The band of the antisymmetric C-H stretch of CH3 bonded to C (2 modes per cell) at the reacting site after the step (O)2Hf(NEtMe)2* + H2O → (O)2Hf(NEtMe)(OH)* + HNEtMe (earlier: Hf(NEtMe)4 binds at O-H and loses NEtMe as HNEtMe, then the grafted group loses NEtMe as HNEtMe to another O-H) on amorphous SiO2 with 4.1 OH per nm² (1.5 nm² cell) was studied in r²SCAN+rVV10 (remark: such values missed their lab check in r2SCAN+rVV10; one small patch, and a learned potential made the glass; the product may have lower forms), where its harmonic wave number of the lowest-energy mode in the band equals 3097 cm^-1 and its harmonic frequency ω of the band's highest-frequency mode equals 3107 cm^-1.